{"formula": "ordered Y3Mg1.5Zn0.5", "sg": "P21/m", "xc": "r2SCAN meta-GGA", "Y 4d orbital occupancy per atom": 2.3, "normalized first moment of the occupied Y 4d projected density of states about E_F [eV]": -1.10, "Zn 3d orbital occupancy per atom": 9.9, "normalized first moment of the occupied Zn 3d projected density of states about E_F [eV]": -7.07}